| crystal | symmetry | case | theory | remark | result |
|---|---|---|---|---|---|
| Ti2BN | Cmcm | +2.25% shear strain between [100] and [010] | r²SCAN+D3(BJ)-ATM | - | D(E) averaged from about 0.2 eV below to about 0.2 eV above EF 0.341 states/eV per atom; strain energy Es 2.278 meV per atom; τ_shear 3.349 GPa |
| Ni2Pt7 | P-31m, #162 | at 5 GPa | vdW-DF-cx | - | D(E) averaged from about 0.2 eV below to about 0.2 eV above EF 1.617 states/eV per atom; largest on-site spin moment 0.839 Bohr magnetons |
| Ir3Hf | Pm-3m, #221 | +2.25% shear strain between [001] and [110] | HSE06 hybrid DFT | - | D(E) averaged from about 0.2 eV below to about 0.2 eV above EF 0.483 states/eV per atom; mean Fermi speed 6.144 10⁵ m/s; strain energy Es 5.692 meV per atom; τ_shear 5.313 GPa |
| CoZr5 | P4/mmm, #123 | +4.5% shear strain between [100] and [001] | DFT-LDA | - | D(E) averaged from about 0.2 eV below to about 0.2 eV above EF 1.138 states/eV per atom |
| AlCu2 | Cmmm, #65 | - | DFT (PBEsol) | - | D(E) averaged from about 0.2 eV below to about 0.2 eV above EF 0.251 states/eV per atom |
| Ni2Sc2Si | Immm, #71 | - | DFT-LDA | - | D(E) averaged from about 0.2 eV below to about 0.2 eV above EF 0.821 states/eV per atom |
| Mo3Ti3Ge2Si | P-62m, #189 | -2% uniaxial strain along [0001] | mBEEF | - | D(E) averaged from about 0.2 eV below to about 0.2 eV above EF 0.692 states/eV per atom; strain energy Es 4.792 meV per atom; longitudinal stress in uniaxial tension (+) or compression (−) -5.293 GPa |
| NiIrZrZn | F-43m, #216 | - | DFT (PBEsol) | - | D(E) averaged from about 0.2 eV below to about 0.2 eV above EF 0.629 states/eV per atom; mean Fermi speed 4.347 10⁵ m/s; c11 175.5 GPa; c12 195.8 GPa; c44 72.78 GPa |
| SnIn2Rh2 | P-3m1, #164 | -1.5% biaxial strain in the (0001) plane | r2SCAN meta-GGA | - | D(E) averaged from about 0.2 eV below to about 0.2 eV above EF 0.392 states/eV per atom; strain energy Es 6.405 meV per atom; average in-plane stress (tensile positive) -3.610 GPa |
| AgCu2InSe4 | I-42m | on the lattice of AgCd2InSe4 | HSE06 hybrid DFT | - | D(E) averaged from about 0.2 eV below to about 0.2 eV above EF 0.754 states/eV per atom |
| YZnMg | P-62m, #189 | - | r2SCAN meta-GGA | - | D(E) averaged from about 0.2 eV below to about 0.2 eV above EF 0.923 states/eV per atom |
| RhV2Si2 | P4/mbm, #127 | - | optB88-vdW | - | D(E) averaged from about 0.2 eV below to about 0.2 eV above EF 0.844 states/eV per atom |
| Cu2YSi2 | I4/mmm, #139 | - | DFT-LDA | - | D(E) averaged from about 0.2 eV below to about 0.2 eV above EF 0.229 states/eV per atom |
| Ni7Co | Fm-3m, #225 | - | TM | doubtful | D(E) averaged from about 0.2 eV below to about 0.2 eV above EF 1.234 states/eV per atom |
| ZnRu3 | Pmmm, #47 | - | vdW-DF-cx | - | D(E) averaged from about 0.2 eV below to about 0.2 eV above EF 0.981 states/eV per atom; mean Fermi speed 3.964 10⁵ m/s |
| Ag2MgSbS4 | I-42m, #121 | on the lattice of MgCu2SbS4 | r2SCAN meta-GGA | - | D(E) averaged from about 0.2 eV below to about 0.2 eV above EF 0.332 states/eV per atom |